Simulation summary

We ran LAK on r2SCAN geometries on orthorhombic MgZnO2 (Pmc2₁) doped with Mo at 3.12% of the Mg sites, i.e. 6.6×10²⁰ Mo per cm³ (ordered alloy, periodic array of neutral dopants, at the undoped r2SCAN lattice, site symmetry 1, no spin-orbit coupling) (remark: the same calculation in HSE06 missed its lab check; another form is close in energy, and other methods may prefer it) and found that its calculated host band gap change from the same number of free electrons alone (jellium countercharge, no dopant atoms) is -0.004 eV, its increase in the optical gap ΔEg,opt (undoped host, equal electron density in jellium) is 0.742 eV, its optical effective mass m*_opt of the dopant-free host with as many extra electrons and a uniform neutralizing background is 0.440 m0 and its bare plasma frequency ωp of the dopant-free host with equally many electrons in jellium is 1.44 eV.
When undissociated screw dislocation with interstitial Al at its core, in Si (Fd-3m, cubic) (Burgers vector 1/2⟨110⟩, line along ⟨110⟩, core structure: glide set, reconstructed with a double period, one defect per 15.4 Å of line) is calculated with r2SCAN (remark: not checked against measurements), the core-site defect level (0/-1) above bulk Ev is 0.41 eV.
When an In atom (bonded to 5 O; 2.68 Å from the defect) (the lower in coupling of 2 such) at interstitial H (charge -1; as a hydroxyl; nearest metals Zn at 2.5 Å, Zn at 2.6 Å, Zn at 2.6 Å, In at 2.7 Å and In at 2.7 Å) in amorphous oxide of In and Zn in the atomic ratio 1:2 is calculated with LAK on r2SCAN geometries (remark: such values missed their lab check, which had only other elements; a learned potential made the glass; it may ionize in a larger cell; metals trap two of the electrons, and in HSE06 such forms are almost never as stable as charge +1; includes a lasting rearrangement of the glass), the ¹¹⁵In quadrupole coupling C_Q (eQV_zz/h) is 243 MHz.
We ran r2SCAN+rVV10 on one H2O molecule in a-GeSe (at one cell's bottleneck, centred 2.07 Å from the nearest atom of the undisturbed glass, closest contact H to Se 2.00 Å, at the transition state) (remark: a learned potential made the glass; bonds of the glass change; what the saddle joins is unconfirmed; the barrier is only a lower bound for its path; a lower path may be missing) and found that its q_Bader(molecule) is -0.06 e, its maximum intramolecular bond distance is 1.010 angstrom, its largest single-atom displacement of the glass network is 1.39 angstrom and its glass strain energy is 1.74 eV.
We ran optB88-vdW//rev-vdW-DF2 on the reaction AlH(CH3)2* → AlH(CH3)* + CH3* on Al-terminated RuAl(100) precovered with 1.9 chd per nm² (1.61 nm² cell, chd: 1,3-cyclohexadiene) (remark: the same calculation in rev-vdW-DF2 missed its lab check on clean surfaces' barriers; the clean surface's cell may differ in width) and found that its coverage-induced shift of the transition-state energy from its clean-surface value, both relative to the gas phase is 0.21 eV.
When Pd migration by the vacancy mechanism in MoSi2 (I4/mmm) (on Mo's site, paired with a vacancy of Mo) is calculated with PBEsol on r2SCAN geometries (remark: the same calculation in r2SCAN missed its lab check; may not be converged with the cell's size; an upper bound), the activation energy for diffusion with a frozen-in vacancy concentration is 5.92 eV.
We ran r2SCAN on an In atom (bonded to 5 O; to 6 O without the defect; 2.63 Å from the defect) at an O vacancy (charge +2; the missing O was bonded to 1 In, 1 Ga and 2 Zn; nearest metals Ga at 2.5 Å, In at 2.6 Å, Zn at 2.6 Å, Zn at 3.4 Å and Ga at 3.5 Å) in amorphous In-Ga-Zn oxide (In:Ga:Zn = 1:2:1) (remark: such values missed their lab check, which had only other elements; a learned potential made the glass) and found that its ¹¹⁵In quadrupole coupling C_Q (eQV_zz/h) is 173 MHz and its quadrupole asymmetry parameter η is 0.74.
We ran CCSD(T)//ωB97X-D3(BJ) on the formation of MoH(GeH3)Cl4 from MoCl4 and GeH4 by gas-phase oxidative addition (remark: the same calculation in ωB97M-V missed its lab check on transition metals' reaction enthalpies) and found that its enthalpy of reaction at 298 K is 98.6 kJ/mol.
When the band of the bend of CH bonded to two C and Co (mixed with the bend of CH bonded to two C; the 2nd highest in wavenumber of 3 such; 2 modes per cell) at the reacting site after the step aniline → NHPh* + H* (aniline dissociates at a bond to H) on bare (0001)-oriented Co (0.8 nm² cell) is calculated with r2SCAN+rVV10 (remark: such values missed their lab check in r2SCAN+rVV10; the product may have lower forms), the minimum harmonic wavenumber among the band's modes is 1102 cm⁻¹ and the harmonic wavenumber of the highest mode in the band is 1124 cm⁻¹.
When isolated Au_ad on Ru(0001) (biaxial tension, ε = 3%) is calculated with r2SCAN+rVV10, the shortest distance to an Ru atom at the most stable adsorption site is 2.68 angstrom, the height above the topmost atom of the clean surface at the most stable adsorption site is 2.13 angstrom, the net atomic charge from Bader analysis at the most stable site is -0.30 e, the absolute Hirshfeld spin moment of the adatom at its most stable site is 0.00 μ_B and the E(hcp) − E(fcc) is -0.039 eV.
We ran rev-vdW-DF2 on a ferromagnetic Ni(100) slab with one Sn-for-Ni substitution 3.4 Å below the surface (remark: this method missed its lab check on pure metals) and found that its substitutional energy of Sn in place of Ni (Sn from bulk α-Sn, Ni to FM bulk Ni) is -0.12 eV and its E_seg (vs. equivalent site 5.2 Å deep, negative when this site is preferred) is 0.01 eV.
When the etch step (*GeH)(*Si)2Si(OH) + HF(g) → (*Si)2SiF(OH) + *GeH2 (HF breaking the Si-Ge dimer bond) on Si0.5Ge0.5(100) with an Si-OH and an Ge-H end to every dimer, on alternate sides of the row (at a site where one Si atom starts bonded to O at 1.66, Si at 2.35, Si at 2.37, Ge at 2.47 Å, 1.22 nm² cell) is calculated with transition-state theory on rev-vdW-DF2//r2SCAN+rVV10 (remark: r2SCAN+rVV10 missed its lab check on barriers; one random arrangement of the alloy), the lg(r/s⁻¹) per free surface site at 250 °C, starting from the gas at a pressure of 1 Torr is -5.0, the lg(r/s⁻¹) per free surface site at 600 °C, starting from the gas at a pressure of 1 Torr is -1.7, the log10 of the rate constant (s⁻¹) from the adsorbed state at 25 °C is -11.1, the log10 of the rate constant (s⁻¹) from the adsorbed state at 250 °C is -0.8 and the log10 of the rate constant (s⁻¹) from the adsorbed state at 600 °C is 4.7.